Calculations on Sr2Fe2O5 (space group Ima2) with r²SCAN yield a magnetic moment of 0.00 μB/atom.
Calculations on Ra2N2(CN2) (space group #12) with r²SCAN (remark: the magnetic order is undecided) yield a magnetic moment of 0.06 μB/atom.
Calculations on Ta2B9 (space group #189) with r²SCAN yield a magnetic moment of 0.00 μB/atom.
With r²SCAN+U, we obtain for Fr3MnO4 (space group #11) a magnetic moment of 0.00 μB/atom.
Calculations on Cs2KTbF6 (space group #225) with GGA-PBE (remark: 4f moments left out) yield a magnetic moment of 0.00 μB/atom.
With GGA-PBEsol, we obtain for AgBiTe2 (space group #62) a magnetic moment of 0.00 μB/atom.
With GGA-PBE, we obtain for Nd3TlN (space group #221) (remark: 4f moments left out) a magnetic moment of 0.00 μB/atom.
With r²SCAN, we obtain for MnCu (space group Pmna) a magnetic moment of 0.00 μB/atom.
Calculations on KCoN (space group #62) with r²SCAN yield a magnetic moment of 0.00 μB/atom.
With HSE06, we obtain for CaFeO3 (space group #14) a magnetic moment of 0.80 μB/atom.
Calculations on La2CdAl3 (space group #166) with r²SCAN yield a magnetic moment of 0.00 μB/atom.
With r²SCAN, we obtain for Co4NiCu (space group #174) a magnetic moment of 1.35 μB/atom.
Calculations on Zr3Ir3PbBi2 (space group Imm2) with r²SCAN yield a magnetic moment of 0.00 μB/atom.
With r²SCAN+rVV10, we obtain for Ca2PbCl6 (space group #174) a magnetic moment of 0.00 μB/atom.
Calculations on Sm2Rh7 (space group #166) with GGA-PBE (remark: 4f moments left out) yield a magnetic moment of 0.00 μB/atom.
With r²SCAN+U, we obtain for CuZn2Ti2F14 (space group #4) a magnetic moment of 0.00 μB/atom.